Calculated properties

Ru(0001), with a quarter layer of O in hcp hollows (2×2), Si atom (in C3H9Si; bonded to 3 C, and to O of the surface) of the adsorbed product of the step SiMe3(NMe2) → SiMe3* + NMe2*, coverage 0.99 per nm²
functional: r2SCAN+rVV10
remark: the product may have lower forms
shortest bond length Si-C: 1.86 Å
longest bond length Si-C: 1.87 Å
bond length Si-O (to the surface): 1.68 Å
height above the adsorbate-free surface's top heavy atom: 2.0 Å

H-terminated 4H-SiC(0001) (one H per surface Si), surface Si atom (bonded to 3 C, and to O of the adsorbate; 0.1 Å below the adsorbate-free surface's top heavy atom) beside reacted RuO4 (split into ORu (on C and Si) and 3 × OH (with H from the slab, on Si)), at a coverage of 1.02/nm²
functional: r2SCAN+rVV10
remark: other products may be lower
shortest bond length Si-C: 1.85 Å
longest bond length Si-C: 1.86 Å
bond length Si-O (to the adsorbate): 1.70 Å

OH-terminated m-ZrO2(-111) (4.5 bridging OH nm⁻²), Si atom (in C3H9Si; bonded to 3 C, and to O of the surface) of the adsorbed product of the step O-H* + SiMe3(NMe2) → O-SiMe3* + HNMe2, at a coverage of 0.75/nm²
functional: r2SCAN+rVV10
remark: the product may have lower forms
shortest bond length Si-C: 1.86 Å
longest bond length Si-C: 1.87 Å
bond length Si-O (to the surface): 1.65 Å
height above the adsorbate-free surface's top heavy atom: 1.4 Å

bare (110)-oriented molybdenum surface, Si atom (in C3H9Si; bonded to 3 C, and to 3 Mo of the surface) of the adsorbed product of the step SiHMe3 → SiMe3* + H*, at a coverage of 0.89/nm²
functional: r2SCAN+rVV10
remark: the product may have lower forms
shortest bond length Si-C: 1.89 Å
longest bond length Si-C: 1.92 Å
shortest bond length Si-Mo (to the surface): 2.62 Å
longest bond length Si-Mo (to the surface): 2.82 Å
height above the adsorbate-free surface's top heavy atom: 2.3 Å